{"formula": "H₃PO₄-promoted Si–N hydrolysis of the silicon nitride model cluster Si(NH₂)F₂-N(SiH₃)₂ in water", "case": "associative pathway, 3 additional explicit waters, etchant concentration 1 mol/L", "xc": "LC-ωPBE-D3(BJ)/SMD//B3LYP-D4", "remark": "this method missed its lab check; the change with temperature is unreliable; probably overstates the barrier, as another protonated group would leave first; another of the molecules may react from a side branch more easily; ωB97M-V's Si-N barriers are far below those from measured etch rates", "log10 of the Eyring rate per bond in s⁻¹ (80 °C, 1 mol/L of etchant)": 5.0, "log10 of the Eyring rate per bond in s⁻¹ (160 °C, 1 mol/L of etchant)": 5.9}
{"formula": "surface reaction SiOC(CH₃)(CHC(CH₃)(O))(ads) → acac(ads) + Si(ads) on Pt(111)", "case": "acac: acetylacetonate", "xc": "harmonic transition-state theory on rev-vdW-DF2", "remark": "this method missed its lab check on barriers", "log10 of the forward rate constant in s⁻¹ (200 °C)": 4.0, "log10 of the forward rate constant in s⁻¹ (300 °C)": 5.7, "log10 of the forward rate constant in s⁻¹ (400 °C)": 7.0, "log10 of the backward rate constant in s⁻¹ (300 °C, per site at unit coverages)": 11.4}
{"formula": "WCl₅/hydroxylated bixbyite In₂O₃(111), bridging OH density 3.4 nm⁻²", "case": "undissociated, 0.56 molecules/nm²", "xc": "r2SCAN+rVV10", "remark": "the gap nearly closes, so it's sensitive to the cell and method; a bond of the surface opens", "shortest bond from adsorbate Cl to surface In [Å]": 2.59, "shortest bond from adsorbate W to surface O [Å]": 1.75, "largest change in W-Cl bond length on adsorption [Å]": 0.362}
{"formula": "gas-phase dissociative electron attachment e⁻ + Pt(OH)(Me-amd) → Pt(Me-amd)⁻ (rearranged) + OH", "case": "Me-amd: N,N'-dimethylacetamidinato", "xc": "r2SCAN-D4//ωB97X-D3(BJ)", "remark": "not checked against measurements", "thermochemical threshold energy at 0 K [eV]": 2.42}
{"formula": "amorphous Ta2O5 with 4.7 OH per nm²", "case": "adsorbed product of the step O-Hf(NEtMe)3* + H2O → O-Hf(NEtMe)2(OH)* + HNEtMe (earlier: Hf(NEtMe)4 binds at O-H and loses NEtMe as HNEtMe), coverage 0.79 per nm²", "xc": "r2SCAN on r2SCAN+rVV10 geometries", "remark": "one small patch, and a learned potential made the glass; the surface is metastable, as it has a lower form; the product may have lower forms", "shift of the vacuum level by the adsorbate (relative to the adsorbate-free surface) [eV]": -0.09}
{"formula": "hydroxylated anatase TiO2(001), with 4.7 terminal OH per nm²", "case": "reaction O-Ti(OiPr)3* → O-TiH(OiPr)2* + Me2C=O (β-hydride elimination; following O-H* + Ti(OiPr)4 → O-Ti(OiPr)3* + iPrOH; the grafted Ti is bonded to one O and one OH of the surface), 1.28 nm² cell", "xc": "HSE06-D3(BJ)//r2SCAN+rVV10", "remark": "not checked against measurements; the path ends above the lowest product, and the step's own rise may be far lower; the saddle may be that of another motion", "overall barrier (largest rise from any state to a later one, desorption included) [eV]": 2.63}
{"formula": "a-InZnO (In:Zn = 5:1)", "case": "O atom (bonded to 3 In; 3.01 Å from the defect) at interstitial H (charge +1; as a hydroxyl; nearest metals In at 2.6 Å, In at 2.8 Å, In at 2.9 Å, In at 2.9 Å and In at 3.1 Å)", "xc": "r2SCAN", "remark": "not checked against measurements; a learned potential made the glass; without the cell's charged background, about 0.2 eV higher per unit of positive charge; with the core hole its sign may differ", "initial-state O 1s binding-energy shift (relative to its element's mean in the defect-free film) [eV]": -0.11, "initial-state O 1s binding-energy shift (relative to the same atom without the defect) [eV]": 0.07}
{"formula": "low-density non-crystalline InGaZnO₄ (mass density 4.75 g/cm³)", "case": "Ga atom (bonded to 4 O; 3.62 Å from the defect) at an O vacancy (charge +2; the missing O was bonded to 3 In and 1 Ga; nearest metals In at 2.0 Å, In at 2.2 Å, Ga at 2.4 Å, In at 2.8 Å and Zn at 3.6 Å)", "xc": "r2SCAN", "remark": "such values missed their lab check; a learned potential made the glass; includes a lasting rearrangement of the glass", "quadrupole coupling C_Q of ⁷¹Ga [MHz]": -21.7, "field-gradient asymmetry η": 0.62}
{"formula": "ZrSi₂", "sg": "Cmcm, #63", "case": "free-standing [001] NW (diameter 0.93 nm), periodic Zr₅Si₁₀ cell of 15 atoms, current parallel to the wire at 300 K, weighted by atomic-sphere projections", "xc": "r2SCAN", "remark": "partly reconstructed from the ideal cut; magnetic here, unlike the bulk, perhaps spuriously; very sensitive to the Fermi level", "share of the ballistic conductance (on the undercoordinated atoms) [%]": 88.0}
{"formula": "a-InGaO (In:Ga = 2:1)", "case": "Ga atom (bonded to 6 O; 3.72 Å from the defect) at an O vacancy holding one H (charge +1; as H on metal; the missing O was bonded to 4 In; nearest metals In at 2.2 Å, In at 2.2 Å, In at 2.4 Å, In at 2.6 Å and In at 3.6 Å)", "xc": "LAK on r2SCAN geometries", "remark": "such values missed their lab check; a learned potential made the glass", "quadrupole coupling C_Q of ⁷¹Ga [MHz]": -12.3}
{"formula": "clean (100) facet of the cubic polymorph of TaN (distorted structure)", "case": "B atom (bonded to 3 F, and to N of the surface) of intact adsorbed BF3, surface coverage 0.65 nm⁻²", "xc": "RPBE ΔSCF on r2SCAN+rVV10 geometries", "remark": "its lab check passed, but had no case like this; the thin slab distorts; the surface is metastable, as it has a lower form; the slab is probably too thin, so it may be 0.4 eV off", "core-level B 1s binding energy (from the Fermi level, calibrated to one measured line) [eV]": 194.41}
{"formula": "gas-phase reaction ZrF(OMe)3 → ZrF(OMe)2 + OMe", "xc": "a collision-limit estimate on PBE0-D3(BJ)", "remark": "not checked against measurements", "log10 of an upper bound on the high-pressure rate constant in s⁻¹ (200 °C)": -30.7, "log10 of an upper bound on the high-pressure rate constant in s⁻¹ (300 °C)": -21.9, "log10 of an upper bound on the high-pressure rate constant in s⁻¹ (400 °C)": -15.7}
{"formula": "Si dangling bond back-bonded to two Si and one O near the HfSiO₄/Si(001) interface", "case": "0.7 Å into the Si from interface 1, the upper (001) face of Si against HfSiO4, total charge 0, reaction: Si-H + HCl → Si-Cl + H2", "xc": "r2SCAN+rVV10", "remark": "one path at one site in one model; not checked against measurements", "forward barrier [eV]": 0.71}
{"formula": "α-cristobalite SiO₂(101) at a surface fluorine density of 4.9 nm⁻²", "case": "ligand transfer F* + Al(C2H5)3 → C2H5* + AlF(C2H5)2, which hands C2H5 to a top Si atom (originally bonded to 3 O and 1 F), surface unit cell of 1.63 nm²", "xc": "r2SCAN+rVV10", "zero-point correction to the activation barrier (from the adsorbed state) [eV]": 0.02, "zero-point correction to the transition-state energy (relative to the separated reactants) [eV]": 0.05, "zero-point correction to the adsorption energy before reaction [eV]": 0.03, "zero-point correction to the reaction energy (from the separated reactants to the separated products) [eV]": 0.03}
{"formula": "the reaction Ir(cod)(Cp)* + O* → Ir(cyclo[CCH2CH2CHCHCH2CH2CH])(Cp)* + OH* on Ir(211) precovered with 7.7 O per nm²", "case": "1.82 nm² cell, cod: 1,5-cyclooctadiene", "xc": "harmonic transition-state theory on r2SCAN+rVV10//rev-vdW-DF2", "remark": "the same calculation in rev-vdW-DF2 missed its lab check on clean surfaces' barriers; may be too fast, as any rise to the separated fragments isn't counted", "log10 of the forward rate constant in s⁻¹ (200 °C, per site at unit coverages)": 4.0, "log10 of the forward rate constant in s⁻¹ (300 °C, per site at unit coverages)": 5.7, "log10 of the forward rate constant in s⁻¹ (400 °C, per site at unit coverages)": 6.8}
{"formula": "180°-rotated CaBr₂ homobilayer of CdI₂ type in the AbC AcB stacking", "case": "registry given bottom first, anions in caps", "xc": "r2SCAN+rVV10", "remark": "not checked against measurements", "valence band maximum relative to the vacuum above (at 0.20 of the way from Γ to K) [eV]": -7.826, "share of the valence band maximum on layer 1 from the bottom [%]": 46, "share of the valence band maximum on layer 2 from the bottom [%]": 54, "conduction band minimum relative to the vacuum above (at M) [eV]": -2.537, "share of the conduction band minimum on layer 1 from the bottom [%]": 71, "share of the conduction band minimum on layer 2 from the bottom [%]": 29}